DFT results

[HSE06] La3IrAu (space group Cmcm): calculated band gap = 0.00 eV
[PBEsol] SrCaNiZn (space group R3m, No. 160), (11-20) face, 4.2 Å film: density of states within about 0.2 eV of the Fermi level = 0.435 states/eV per atom
[PBEsol] LaPt3Sb (space group I4mm, No. 107), neutral interstitial antimony, 25-atom cell, from the pure elements (remark: doubtful: the cell, or its vacuum, may be too small for this result): formation energy = 1.33 eV
[PBEsol] stannite CZTSe, silicon on the tin site, 1 in 4: calculated gap between filled and empty levels = 0.000 eV
[PBEsol] Ta3Nb3Pt2 (space group R32, No. 155): volume = 16.9 Å³ per atom
[PET-OMat-S (machine-learned potential)] InCrO3 (space group Pnma), (100) surface, 5.4 Å film (remark: not the ground state): surface energy = 1.40 J/m²
[r2SCAN] ScMnSi, film with its surfaces parallel to the (100) planes, about 8 Å thick (on the ordered crystal's own axes), with Fe for the outermost Mn: magnetic moment = 0.73 μB per atom
[r2SCAN] Mo3Re2S10 (space group Cm): density of states within about 0.4 eV of the Fermi level = 0.331 states/eV per atom